Calculated properties

Li<sub>4</sub>Ba<sub>3</sub>Sn<sub>8</sub> (#12), r2SCAN structure, axes b < c < a; LAK; mean Fermi velocity: 4.78 ×10⁵ m/s
amorphous-phase La<sub>2</sub>O<sub>3</sub>, reaction La-O + HF → La-F + H-O of one molecule with one La-O bond, at one 2.46 Å bond picked as typical, with the attacked La bonded to 7 O, and the leaving O to 4 La at angles of 104°, 106° and 135° to the bond; r2SCAN on r2SCAN+rVV10 geometries (remark: the same calculation in r2SCAN+rVV10 missed its lab check on reaction energies; a learned potential made the glass; other bonds change too; the search is unsure in glasses with a metal; the molecule falls apart with no barrier); reaction energy (from the free gas and the empty glass, negative if favourable): -1.49 eV